Calculated properties

DFT-r2SCAN predicts that MgZnO2 (#65) (-1.5% biaxial strain in the (001) plane) has a strain energy per atom of 2.395 meV per atom and a mean in-plane stress (negative in compression) of -1.932 GPa. PET-OMAD-S (machine-learned potential) gives Ga5PAsSb3 (#160) (+1.6% biaxial strain in the (10-10) plane) a strain energy per atom of 4.325 meV per atom and a mean in-plane stress (negative in compression) of 1.682 GPa. PBEsol+D3(BJ) gives MgCdSTe (#156) (-0.5% uniaxial strain along [0001]) a strain energy per atom of 0.106 meV per atom and a uniaxial stress (tension positive) of -0.242 GPa. PET-OMat-S (machine-learned potential) predicts that TlPF6 (R-3m) (+0.8% biaxial strain in the (0001) plane) has a strain energy per atom of 0.174 meV per atom and a mean in-plane stress (negative in compression) of 0.213 GPa. DFT-r2SCAN predicts that NaLi2BiI6 (R3) (+1.5% biaxial strain in the (0001) plane) has a strain energy per atom of 1.468 meV per atom and a mean in-plane stress (negative in compression) of 0.423 GPa. DFT-PBEsol gives MgCN2 (#166) (-2.4% uniaxial strain along [11-20], other dimensions held) a strain energy per atom of 3.296 meV per atom and a uniaxial stress (tension positive) of -3.843 GPa. r2SCAN+D4 predicts that Cd2Hg2ZnS5 (#160) (-1.5% biaxial strain in the (0001) plane) has a strain energy per atom of 3.242 meV per atom and a mean in-plane stress (negative in compression) of -1.438 GPa. r2SCAN+D3(BJ) gives InGaSSe (#160) (-3% biaxial strain in the (0001) plane) a strain energy per atom of 17.04 meV per atom and a mean in-plane stress (negative in compression) of -3.743 GPa. PET-MAD-S 1.6 (machine-learned potential) predicts that FrKI2 (R-3m) (-1.5% biaxial strain in the (0001) plane) has a strain energy per atom of 0.749 meV per atom and a mean in-plane stress (negative in compression) of -0.152 GPa. CHGNet 0.3.0 (machine-learned potential) gives Lu2AsBi (#166) (+2.4% biaxial strain in the (0001) plane) a strain energy per atom of 2.832 meV per atom and a mean in-plane stress (negative in compression) of 0.679 GPa. DFT (LDA) gives CrVO4-type InVO4 (+1.6% uniaxial strain along [100]) a strain energy per atom of 1.498 meV per atom and a uniaxial stress (tension positive) of 2.285 GPa. PET-OMat-S (machine-learned potential) gives Ac2SeSBr2 (#115) (+1% biaxial strain in the (001) plane) a strain energy per atom of 1.976 meV per atom and a mean in-plane stress (negative in compression) of 0.939 GPa.